compound  case  theory  remark  result
a free-standing (011) film of 8 cation layers cut from polar orthorhombic (Pca21) ZrO2  polar axis c, 1×2 cell, with 1 × (OH⁻ added on the positive face and H⁺ added on the negative face) per 76 Å² cell  r²SCAN+rVV10  not checked against measurements  interlayer relaxation between cation layers 1 and 2 relative to the bulk (numbered from the positive polar surface) -27.8 %; interlayer relaxation between cation layers 2 and 3 relative to the bulk (numbered from the positive polar surface) 20.2 %; interlayer relaxation between cation layers 3 and 4 relative to the bulk (numbered from the positive polar surface) -8.9 %; interlayer relaxation between cation layers 4 and 5 relative to the bulk (numbered from the positive polar surface) 7.4 %; interlayer relaxation between cation layers 5 and 6 relative to the bulk (numbered from the positive polar surface) -3.7 %; interlayer relaxation between cation layers 6 and 7 relative to the bulk (numbered from the positive polar surface) 9.7 %
freestanding (-101)-oriented monoclinic Hf$_{0.5}$Zr$_{0.5}$O$_{2}$ (P21/c) thin film with a thickness of 8 cation layers  Hf and Zr ordered in alternating planes, 1 × (O → NH) per face per 35 Å² surface cell  r²SCAN+rVV10  not checked against measurements  deviation of the cation interplanar spacing d_1,2 from its bulk value (planes indexed from the surface, averaged over the two film surfaces) -8.4 %; deviation of the cation interplanar spacing d_2,3 from its bulk value (planes indexed from the surface, averaged over the two film surfaces) -0.2 %; deviation of the cation interplanar spacing d_3,4 from its bulk value (planes indexed from the surface, averaged over the two film surfaces) 0.6 %; deviation of the cation interplanar spacing d_4,5 from its bulk value (planes indexed from the surface, averaged over the two film surfaces) -1.1 %
unsupported (111) nanosheet comprising 5 cationic layers of orthorhombic Pca21-HfO$_{2}$  polar axis: c, biaxial strain: -1.5%, adsorbates per 44 Å² cell: 1 OH⁻ (positive face) + 1 H⁺ (negative face)  r²SCAN+rVV10  not checked against measurements  interlayer relaxation between cation layers 1 and 2 relative to the bulk (numbered from the positive polar surface) 0.2 %; interlayer relaxation between cation layers 2 and 3 relative to the bulk (numbered from the positive polar surface) -0.2 %; interlayer relaxation between cation layers 3 and 4 relative to the bulk (numbered from the positive polar surface) 0.2 %; interlayer relaxation between cation layers 4 and 5 relative to the bulk (numbered from the positive polar surface) -0.3 %